First-principles data

We ran rev-vdW-DF2//r²SCAN+rVV10 on the reaction O-SiPh(OMe)2* + H2O + H2O → O-SiPh(OH)(OMe)* + MeOH + H2O (co-reactant's ligand exchange; following O-H* + SiPh(OMe)3 → O-SiPh(OMe)2* + MeOH; the grafted Si is bonded to one O of the surface) on alpha-cristobalite SiO₂ (101) surface, single silanol coverage 4.9 /nm² (1.63 nm² simulation cell) (remark: not checked against measurements) and found that its ΔE_coads, both molecules before reaction, negative means bound is -1.26 eV, its ΔE_rxn from the separated reactants to the separated products is 0.06 eV, its energy of the separated products relative to the separated reactants, at the best site found is -0.03 eV, its reaction energy from separated reactants to adsorbed products, before desorption is -0.96 eV and its ΔE_des for release of both gas-phase products is 1.02 eV.